DFT results

Formula & Symmetry & Functional & Result \\
\hline
K₂HgGeBr₆ & #146 & r2SCAN+rVV10 & energy above the ground-state hull 48 meV per atom; cohesive energy (E_coh) 2.66 eV atom⁻¹; volumetric mass density 4.34 g/cm3; formation energy E_f calculated with spin–orbit coupling (SOC) -1.103 eV atom⁻¹ \\
ordered Hf₀.₅Ti₀.₅Pd & #123 & r2SCAN meta-GGA & ρλ along the worst axis 14.3 ×10⁻¹⁶ Ω m² \\
Ba₆Mg₅Ag & #65 & r2SCAN meta-GGA & reflectance (λ = 450 nm) 50 %; reflectance (λ = 550 nm) 50 %; reflectance (λ = 633 nm) 43 %; reflectance (λ = 650 nm) 42 % \\
TaCo3B2 & P6/mmm & r2SCAN meta-GGA & Ta 5d partial density of states at the Fermi level per eV per Ta atom 0.61; Co 3d partial density of states at the Fermi level per eV per Co atom 0.54; B 2p partial density of states at the Fermi level per eV per B atom 0.14 \\
Y₅Sn₃S & #193 & r2SCAN meta-GGA & color coordinate L* 73; a* 0.00; CIELAB b* 2; C* 2 \\
FeRh₂Cu & #225 & r2SCAN meta-GGA & V/N 13.0 Å^3/atom \\
LaCoCuP2 & I-4m2 & r2SCAN meta-GGA & elastic tensor component C11 217 GPa; elastic tensor component C12 42.9 GPa; elastic tensor component C13 78.1 GPa; elastic tensor component C33 124 GPa; elastic tensor component C44 48.4 GPa; elastic tensor component C66 67.3 GPa \\
MnIn₂SbSe₆ & #15 & r2SCAN+rVV10 & μ_0M_s 0.17 T; spin polarization at the Fermi level 97 % \\